Calculated properties

DyPaO₄ in I4₁/a / r2SCAN / enthalpy of formation -4.03 eV/atom
Ti2Se3S3 in Pm / r2SCAN / enthalpy of formation -1.04 eV/atom
Nb₂ReRuAu₂ in Pmma / r2SCAN / enthalpy of formation -0.19 eV/atom
Lu₁₅IrO₂₄ in C2 / r2SCAN / enthalpy of formation -3.60 eV/atom